Computed values

Sc3AlO6 in Cmc21; r2SCAN (remark: signs depend on the cell's orientation); ionic contribution to the electro-optic coefficient r33 1.39 pm/V; ionic contribution to the electro-optic coefficient r23 -0.77 pm/V; ionic contribution to the electro-optic coefficient r51 -0.52 pm/V; ionic contribution to the electro-optic coefficient r13 -0.25 pm/V; ionic contribution to the electro-optic coefficient r42 -0.05 pm/V
LiHSeO3 in P212121; r2SCAN (remark: signs depend on the cell's orientation); ionic contribution to the electro-optic coefficient r63 0.85 pm/V; ionic contribution to the electro-optic coefficient r41 0.66 pm/V; ionic contribution to the electro-optic coefficient r52 0.10 pm/V